DFT results

Compound  System  Method  Remark  Closest Be-to-O-vacancy distance [Å]  Mean bond-vector change far from the dopant atoms [Å]
vacuum-separated HfO2 (-111) slab containing 6 cation layers and constructed from the monoclinic structure (space group P21/c)  clean surfaces, 1 Be substituting for Hf and 1 O vacancy per 44 Å² cell, dopants in the subsurface (second) cation layer  r2SCAN+rVV10  not checked against measurements; includes a move of the O vacancy to the surface  4.78  0.03